Computed values

We ran B2GP-PLYP-D3(BJ)//ωB97X-D3(BJ) on gaseous SiMe(NEt2) (name: (diethylamido)(methyl)silicon) (remark: not checked against measurements) and found that its vertical ionisation energy (VIE) is 7.75 eV and its adiabatic ionization potential is 7.28 eV.

When gaseous Si(iPr)4 (name: tetraisopropylsilane) is calculated with ωB97M-V//ωB97X-D3(BJ) (remark: not checked against measurements), the vertical ionisation energy (VIE) is 9.12 eV and the adiabatic ionization potential is 8.17 eV.